Computed values

4H-SiC [P63mc], Nb on Si's site, 4H polytype, charge -1, spin 1, on the quasi-cubic site of Si, about C3v symmetry, nucleus: C with 3 Si at 1.83 to 1.84 Å and 1 Nb at 2.08 Å, 2.08 Å from the atom with the most spin, mean of 3 alike | r²SCAN on HSE06 geometries | net unpaired spin inside the atomic Voronoi polyhedron: 0.054 electrons
C [Fd-3m], Pt on C's site, charge -1, spin 3/2, about Td symmetry, nucleus: C with 4 C at 1.54 Å, 4.62 Å from the atom with the most spin, mean of 4 alike | r²SCAN on HSE06 geometries | net unpaired spin inside the atomic Voronoi polyhedron: 0.003 electrons
baddeleyite-type hafnium oxide, W_Hf-Lu_Hf associate, charge -1, spin 1, about C1 symmetry, nucleus: W with 7 O at 1.99 to 2.19 Å, part of the defect and with the most spin | PBEsol on HSE06 geometries | net unpaired spin inside the atomic Voronoi polyhedron: 1.365 electrons
rutile tin dioxide, S_O, charge +1, spin 1/2, about C2v symmetry, nucleus: Sn with 5 O at 1.96 to 2.10 Å and 1 S at 2.40 Å, 2.4 Å from the atom with the most spin, mean of 2 alike | r²SCAN on HSE06 geometries (remark: this charge is never the stable one) | net unpaired spin inside the atomic Voronoi polyhedron: -0.006 electrons
silicon (Si), Co_i-Ga_Si associate, charge 0, spin 1, about C3v symmetry, nucleus: Si with 4 Si at 2.35 to 2.36 Å, 4.55 Å from the atom with the most spin, mean of 3 alike | DD-PBE0 on HSE06 geometries | net unpaired spin inside the atomic Voronoi polyhedron: 0.008 electrons
hexagonal lanthanum oxide [P-3m1], V_O-Al_La associate, charge +1, spin 1/2, on the O site with 6 La at a mean 2.73 Å, about Cs symmetry, nucleus: La with 7 O at 2.35 to 2.77 Å, 3.82 Å from the atom with the most spin, mean of 2 alike | DFT-HSE06 | net unpaired spin inside the atomic Voronoi polyhedron: 0.001 electrons
zinc-blende GaP [F-43m], vacancy of Ga next to interstitial H, charge 0, spin 1, about C3v symmetry, nucleus: P with 1 H at 1.41 Å and 3 Ga at 2.36 Å, 3.94 Å from the atom with the most spin | DFT-HSE06 | net unpaired spin inside the atomic Voronoi polyhedron: 0.005 electrons | s-projected spin magnetization within the atom's PAW sphere: -0.001 electrons | atomic p spin population ρp (PAW sphere): 0.003 electrons | d-projected spin magnetization within the atom's PAW sphere: 0.001 electrons
indium phosphide (InP), P_In-P_In associate, charge +1, spin 1/2, about C1 symmetry, nucleus: P with 1 P at 2.23 Å and 3 In at 2.59 to 2.64 Å, 4.1 Å from the atom with the most spin | PBEsol on HSE06 geometries (remark: this charge is never the stable one) | net unpaired spin inside the atomic Voronoi polyhedron: 0.069 electrons